DFT results

Formula  System  Theory  Remark  Result
Ge–Ge oxidation by H₂O₂(aq) in the GeH₂(GeH₃)-GeH₃ cluster model of Ge  concerted (one-step) oxidation with 1 M etchant and no further explicit water molecules  LC-ωPBE-D3(BJ)/SMD//B3LYP-D4  this method missed its lab check; a closed shell was kept, though an open one is lower  relative Gibbs energy of the TS referenced to separated reactants (2 Ge-O bonds formed, Ge-Ge bond broken, O-O bond broken, H transferred, 25 °C) 221.5 kJ/mol
Si-H bond oxidation by H₂O₂ with HCl in aqueous solution, SiH(GeH₃)₂-H cluster model of SiGe  3 extra explicit H2O, preassociated etchant at 1 mol/L, concerted oxidation  ωB97M-V/C-PCM//B3LYP-D4  this method missed its lab check; probably too high, as this functional overestimates saddles with a long O-O bond  ΔG‡ relative to separated reactants for Si-O bond formation, H-O bond formation, Si-H bond breaking, O-O bond breaking and H transfer, 25 °C 143.1 kJ/mol
aqueous oxidation of the Si-B bond of SiH2(OH)-BH3⁻ (a cluster model of boron-doped silicon) by H2O2 with HF  3 extra explicit H2O, preassociated etchant at 1 mol/L, concerted oxidation  ωB97M-V/SMD//B3LYP-D4  this method missed its lab check; probably too high, as this functional overestimates saddles with a long O-O bond  Gibbs energy of the transition state relative to the separated reactants (Si-O forms, B-O forms, Si-B breaks, O-O breaks and H transfer, 25 °C) 133.8 kJ/mol
wet-etch reaction in which liquid water breaks the Si-Si bond of silicon modeled as a SiH(SiH₃)₂-SiH₃ cluster  with 1 more explicit water, in pure H2O, direct path bypassing any adduct  LC-ωPBE-D3(BJ)/SMD//B3LYP-D4  this method missed its lab check; a structure keeps a stray imaginary mode  relative free energy of the transition state with respect to the separated reactants, Si-O forms, Si-Si breaks and H transfers, 25 °C 176.8 kJ/mol